BaIrGa$_{6}$ (113) surface (#123) by DFT-r2SCAN -> work function Φ 3.53 eV